DFT results

1. ScCoGe(101) surface in Pnma: RPBE DFT-RPBE adsorption energy E_ads of H -0.87 eV, RPBE E_ad(OH) -1.65 eV, H adsorption energy minus OH adsorption energy (RPBE) 0.78 eV
2. Ti2GeSi3 in C2221: RPBE DFT-RPBE adsorption energy E_ads of H -0.105 eV
3. Co3GaSn2(0001) surface in P6/mmm: RPBE DFT-RPBE adsorption energy E_ads of H -0.523 eV, RPBE E_ad(CO) -1.50 eV, H adsorption energy minus CO adsorption energy (RPBE) 0.98 eV
4. NdRh2Si2(001) surface in I4/mmm: RPBE DFT-RPBE adsorption energy E_ads of H -0.17 eV, RPBE E_ad(CO) -1.364 eV, H adsorption energy minus CO adsorption energy (RPBE) 1.20 eV
5. SmPd2Si(101) surface in Pnma: RPBE DFT-RPBE adsorption energy E_ads of H -0.46 eV, DFT-RPBE adsorption energy E_ads of S -2.00 eV, difference in energy of adsorption (H minus S) at the GGA-RPBE level 1.54 eV
6. Ba3ZrTi2O9(10-10) surface in P63/mmc: RPBE DFT-RPBE adsorption energy E_ads of H -0.04 eV, RPBE E_ad(CH3) 1.30 eV, H adsorption energy minus CH3 adsorption energy (RPBE) -1.34 eV
7. Ta2AlC MAX phase(0001) surface: RPBE DFT-RPBE adsorption energy E_ads of H -1.066 eV
8. Hf2TiN2(010) surface in C2/m: RPBE DFT-RPBE adsorption energy E_ads of H -0.81 eV